Calculated properties

compound; space group; system; theory; remark; result
zinc-blende GeSi; -; Ni_{Ge}, ordered structure, neutral charge state; PBEsol (partly with r²SCAN force constants) + T-matrix and Boltzmann transport; "the same calculation in r2SCAN missed its lab check; rough, as it's largely extrapolated to long waves; rough, as its electronic state depends on the k-points; the real, disordered material conducts heat much less well; the force constants are rough"; lattice part of the thermal conductivity at 300 K with 1 × 10²¹ defects per cm³ 7.31 W/mK
Ru(0001) slab with H adatoms in threefold fcc sites at full monolayer coverage; -; "I atom (in I3Si; bonded to Si; one of 3 alike) of reacted SiI4 (split into I3Si (on Ru) and I (on Ru)), coverage = 0.99/nm2"; PBEsol ΔSCF on r²SCAN+rVV10 geometries; "its lab check passed, but had no case like this; other products may be lower"; I 3d5/2 core-level binding energy (CLBE, Fermi-level reference, aligned to one measured peak) 619.26 eV
clean copper (111) surface; -; "reaction RuO4 → RuO3* + O* at a full inhibitor layer of butylamine (bound by BuNH2 → C4H10N* + ½ H2; 6.1 per nm²), surface cell area 1.48 nm²"; optB88-vdW//r²SCAN+rVV10; not checked against measurements; energy of the adsorbed products relative to the separated reactants -1.12 eV
the gas-phase dissociative electron attachment e⁻ + Nb(O)Me3 → Nb(O)Me2 + CH3⁻; -; -; PBE0-D3(BJ)//ωB97X-D3(BJ); not checked against measurements; thermochemical threshold E_th(0 K) 3.11 eV
amorphous Al2O3 surface with an OH density of 7.2 nm⁻²; -; "reaction [C4H9O3P]H* + HfCl4 → [C4H9O3P]HfCl3* + HCl at a full inhibitor layer of butylphosphonic acid (bound by BuPO3H2 + OH* → PC4H10O3* + H2O; 5.4 per nm²), surface cell area 1.11 nm²"; ωB97M-V//r²SCAN+rVV10; "not checked against measurements; from a constrained structure, not a true saddle; one patch of a glass that a learned potential made; the reference layer relaxed to a lower form; the slab has a lower form; the top may be a constrained point on the way into the layer"; TS energy relative to separated reactants 0.27 eV
gas-phase dissociative ionization e⁻ + Zr(OiPr)2 → Zr(OiPr)⁺ + OiPr + 2 e⁻; -; -; r²SCAN-D4//ωB97X-D3(BJ); "not checked against measurements; a ground state's spin is unsure"; thermochemical threshold E_th(0 K) 10.56 eV
low-k organosilicate glass (SiCOH) with a 2:3 CH3:Si ratio (Si27C18O45H54 supercell); -; reaction Si-O + HCl → Si-Cl + H-O of one molecule with one Si-O bond, attack at Si bearing 3 O and 1 C, leaving O attached to 2 Si with a bond angle of 140°, at one 1.64 Å bond selected for a low-energy product; PBE0-D3(BJ) on r²SCAN+rVV10 geometries; "not checked against measurements; the glass is a bond-switching model"; energy of the molecular precursor state relative to the gas-phase molecule plus the empty glass -0.19 eV
amorphous multicomponent oxide with In, Ga and Zn cations in a mole ratio of 5:1:3; -; "In atom (bonded to 5 O; 3.95 Å from the defect) at interstitial H (charge -1; as a hydroxyl; nearest metals In at 2.5 Å, In at 2.6 Å, In at 2.6 Å, In at 2.7 Å and Zn at 3.4 Å)"; r²SCAN; "such values missed their lab check, which had only other elements; a learned potential made the glass; it may ionize in a larger cell; metals trap two of the electrons, and in HSE06 such forms are almost never as stable as charge +1; includes a lasting rearrangement of the glass; the sign means little, as η is near 1"; "C_Q (e²qQ/h) of ¹¹⁵In 240 MHz; η_Q 0.95"
a-Si3N4 with 4.3 NH2/nm² and 4.3 NH/nm²; -; "(cyclopentadienyl)tris(dimethylamido)hafnium adsorbed on a full inhibitor layer of trichloro(propyl)silane (bound by Si(nPr)Cl3 + H* → SiC3H7Cl2* + HCl; 2.6 per nm²), less one molecule per cell,, 1.16 nm² periodic slab, gas held at 10 Pa"; transition-state theory on ωB97M-V//r²SCAN+rVV10; "not checked against measurements; one patch of a glass that a learned potential made; the slab has a lower form; with estimated vibrations"; log10 of the fractional coverage of physisorbed or chemisorbed intact molecules in equilibrium with the gas at 250 °C, not counting reactions -8.1
a 3-atom Pt cluster on bare Si(100), with buckled dimers (p(2×2)); -; lowest form found, including any reaction with the surface; PBEsol; "the same calculation in r2SCAN+rVV10 missed its lab check; it reacts with the surface, and a lower structure may well be missing; the program warned about an electronic state"; cohesive energy per atom of the adsorbed cluster, including its bonding to the surface, vs. free atoms (positive = bound) 6.95 eV
elementary step *Al(N(CH3)2)Br2 → *Al(N(CH3)2)Br + *Br on Al3Sc(111) (Al/Sc-terminated); -; -; r²SCAN+rVV10//rev-vdW-DF2; the same calculation in rev-vdW-DF2 missed its lab check; "activation energy from the adsorbed reactant 0.11 eV; transition-state level on the energy profile, with the gas-phase reactant as zero -2.05 eV"
alpha-quartz SiO2; P3221; F on O's site next to a vacancy of Si, charge -2, spin 1/2, about C1 symmetry, nucleus: Si with 4 O at 1.60 to 1.65 Å, 1.6 Å from the atom with the most spin; HSE06; HSE06, which gave the structure, may spread the hole too far; "integrated spin magnetization in the atom's Voronoi volume 0.004 electrons; integrated s spin density inside the atomic PAW sphere -0.004 electrons; p-projected spin magnetization within the atom's PAW sphere -0.003 electrons; d-projected spin magnetization within the atom's PAW sphere 0.007 electrons"
SiC; P63mc; slip by 1/3[1-100] on (0001), 6H polytype, in the glide set, under 3% tensile strain along the plane's normal, counting the work against that constant stress; r²SCAN; not checked against measurements; "unstable SFE with out-of-plane relaxation only 2923 mJ/m²; fractional slip displacement at the energy maximum, relaxed only along the plane normal 0.5; ideal shear strength (atoms relaxed only normal to the slip plane) 52.52 GPa; generalized stacking fault energy (GSFE) at the end of the slip path, relaxed only normal to the fault plane 2.1 mJ/m²"
splitting of an adsorbed C2H2 molecule into 2 CH adspecies on Al/Ni-terminated NiAl(110); -; -; harmonic transition-state theory on optB88-vdW//rev-vdW-DF2; the same calculation in rev-vdW-DF2 missed its lab check on barriers; "log10(k_1/s⁻¹), forward step, T = 200 °C -1.8; log10(k_1/s⁻¹), forward step, T = 300 °C 0.8; log10(k_1/s⁻¹), forward step, T = 400 °C 2.7; log10 of the reverse reaction rate per site in s⁻¹ at unit coverages and 300 °C 4.5; log10 of the reaction probability per gas-surface collision at 300 °C 0.0"
O-covered Mo(110) (0.50 ML, threefold sites, 2×1); -; "C atom (in C6H8Ru; bonded to H, 2 C and Ru; one of 4 alike) of reacted (benzene)(1,3-cyclohexadiene)ruthenium (split into C6H8Ru (on Mo and O) and C6H6 (with no bond to the surface)), coverage = 0.89/nm2"; PBEsol ΔSCF on r²SCAN+rVV10 geometries; "not checked against measurements; other products may be lower"; core-level C 1s binding-energy shift (relative to C bonded to H, 2 C and Ru in gaseous Ru(C6H6)(chd), 1.42, 1.43 and 2.13 Å from its heavy neighbours, after adding the adsorbate-free surface's work function) -0.33 eV
orthorhombic ReAl6; Cmcm; Al_{Re}; r²SCAN + dilute-defect thermodynamics with r²SCAN vibrations; not checked against measurements; "log10 c_eq (per lattice site) at 400 °C, stoichiometric composition -10.9; lg c_d at thermal equilibrium, 400 °C, +0.2 at.% Al off stoichiometry, c_d per lattice site -2.7; lg c_d at thermal equilibrium, 400 °C, +0.2 at.% Re off stoichiometry, c_d per lattice site -20.6"
Ta(N(CH3)2) adsorbed on Al-terminated Al3Ta(110); -; -; rev-vdW-DF2; this method missed its lab check; reaction energy to form it from solid tantalum and gaseous CH4, NH3 and H2 2.46 eV
SiO2 film on Si3N4; -; "Si atom (bonded to 3 O at 1.65 Å; 1.3 Å from the defect's centre; 0.8 Å into the amorphous SiO2 from the interface) at an O vacancy (charge 0; 0.4 Å into the amorphous Si3N4 from the interface) in a stack"; PBEsol ΔSCF on HSE06 geometries; "atoms' shifts narrowly missed their lab check; one small model of the interface; the frozen core made Si's shifts 12% too large in test molecules"; "XPS binding-energy shift of Si 2p from the same atom's defect-free value -0.71 eV; initial-state Si 2p binding energy shift relative to the same atom in the defect-free structure 0.03 eV; final-state (screening) contribution to the Si 2p binding energy shift relative to the same atom in the defect-free structure -0.74 eV"
Al-terminated C15 Al2Lu(100) with a flat, clean surface; -; (1×1) surface cell; r²SCAN; -; percentage change in the first interlayer spacing on relaxation -3.8 %
amorphous multicomponent oxide with In, Ga and Zn cations in a mole ratio of 4:2:3; -; O atom (bonded to 1 In and 2 Ga at 1.85 to 2.21 Å), quenched structure 2, no defects; r²SCAN with semicore states; "such values missed their lab check; a learned potential made the glass"; C_Q(¹⁷O) 4.74 MHz
amorphous In-Ga-Zn oxide (In:Ga:Zn = 1:1:4); -; "O vacancy (charge +1; the missing O was bonded to 1 In, 1 Ga and 1 Zn; nearest metals In at 1.9 Å, Zn at 2.2 Å, Ga at 2.8 Å, Zn at 3.1 Å and Zn at 3.3 Å)"; LAK on r²SCAN geometries; "not checked against measurements; a learned potential made the glass; it may ionize in a larger cell; this form is never the stable one in HSE06"; "overall ESR hyperfine broadening from In, Ga and H nuclei (standard deviation σ) 412.3 mT; overall ESR hyperfine broadening from In, Ga and H nuclei (standard deviation σ, single dominant nucleus excluded) 16.1 mT; spin participation ratio (as a fraction of a cell of about 160 atoms) 0.055"
the reaction Al(C2H5)(EtCp)* → Al(EtCp)* + C2H5* on Al-terminated RuAl(100); -; -; rev-vdW-DF2; this method puts whole depositions too far uphill; ΔE_rxn (species adsorbed separately) 0.39 eV
ScF3 (bulk); Pm-3m; etch reaction ScF3(s) + HBr(g) → ScF2Br(g) + HF(g); HSE06-D3(BJ)//r²SCAN+rVV10; only r2SCAN+rVV10 has a lab check's verdict; energy of the overall reaction per atom removed 3.70 eV
(0001) GaN capped with Al2O3; -; "O atom (bonded to 2 Al at 1.69 to 1.71 Å with an angle of 98°; 2.9 Å from the defect's centre; 5.1 Å into the amorphous Al2O3 from the interface at the Ga face (0001) of GaN) at an O vacancy (charge +2; 4.8 Å into the amorphous Al2O3 from the interface at the Ga face (0001) of GaN) in a stack"; HSE06; "one small model of the interface; the glass has partly ordered; includes a wider rearrangement of the stack"; IAO partial charge on O in the ground state -0.97 e
SiF3N(CH3)2(ads) → SiF2N(CH3)2(ads) + F(ads) on CoSi(100) with mixed Co/Si termination; -; -; rev-vdW-DF2; this method missed its lab check; "activation energy from the adsorbed reactant 0.71 eV; transition-state level on the energy profile, with the gas-phase reactant as zero -0.20 eV"
wurtzite Al0.75Sc0.25N with Ga on 8.33% of the cation sites; -; (0001) film at -2% biaxial strain, one quasi-random Al32Sc12Ga4N48 cell; LDA; not checked against measurements; longitudinal acoustic velocity along c (open circuit) 9.29 km/s
cubic C; Fd-3m; Gd_{C}, defect charge -1, carrier-phonon scattering not included; PBEsol (partly with r²SCAN force constants) + T-matrix and Boltzmann transport; "the same calculation in r2SCAN missed its lab check on dopants that give free carriers; from a small supercell, whose images affect the defect strongly"; "threshold defect concentration (10% decrease in lattice thermal conductivity κ_lat, 300 K) 5.4e+17 per cm³; threshold defect concentration (50% decrease in lattice thermal conductivity κ_lat, 300 K) 1.3e+19 per cm³"
single Ta adatom on bare θ-TaN(0001), ending in Ta; -; -; rev-vdW-DF2; -; "distance to the closest Ta atom at the transition state for the easiest surface hop 2.59 angstrom; z_TS − z_top(clean) for the lowest-barrier hop 2.05 angstrom; q_Bader at the saddle point of the easiest hop -0.11 e; abs(m_s) of the adatom from Hirshfeld partitioning, saddle point of the lowest-barrier hop 1.10 μB"
regular O atom near the a-SiO2/a-InGaZnO4 interface; -; 5.6 Å into the amorphous SiO2 from interface 2, total charge +1, reaction: among the atoms of O-H, a step that breaks O-H and forms O-H; r²SCAN; "one path at one site in one model; a more direct path may be much lower; the end is hardly a minimum; only H's modes are counted, with one too many at the saddle; not checked against measurements"; "ZPE correction to the forward barrier (H) -0.096 eV; zero-point correction to the forward migration or reaction barrier for ²H -0.068 eV; ZPVE correction to the reverse reaction barrier with H -0.091 eV; ΔE_ZPE,rev (D) -0.064 eV; zero-point vibrational energy (ZPVE) correction to the energy of reaction, with H -0.006 eV; change in reaction energy due to zero-point energy, deuterated -0.004 eV"
amorphous indium gallium oxide with an atomic In:Ga ratio of 1:5; -; "Ga atom (bonded to 4 O; to 5 O without the defect; 3.66 Å from the defect) at an O vacancy (charge 0; the missing O was bonded to 1 In and 3 Ga; nearest metals Ga at 1.3 Å, In at 2.2 Å, Ga at 2.4 Å, Ga at 3.0 Å and In at 3.5 Å)"; r²SCAN; "not checked against measurements; a learned potential made the glass; with the core hole its sign may differ"; "initial-state chemical shift of the Ga 1s binding energy from its mean in the defect-free film 0.07 eV; Ga 1s binding energy shift in the initial-state approximation, relative to the same atom without the defect -0.05 eV"
Pca2₁ Hf0.5Zr0.5O2 with Sc on 12.5% and Nb on 12.5% of the cation sites; -; unstressed, a single quasi-random Hf12Zr12Sc4Nb4O64 supercell, uniform P reversal in which polar and spacer layers trade places; LDA; not checked against measurements; "relative energy of the reversed state (initial state = 0, dopants not redistributed) 1.7 meV per formula unit; spontaneous polarisation along c, taken as half the switched charge 58.0 μC cm⁻²"
TaC(100)-supported Pt_4 cluster (bare support); -; unreacted with the surface; RPBE; the same calculation in r2SCAN+rVV10 missed its lab check; energy of the heaped or upright form less the flat-lying form -0.18 eV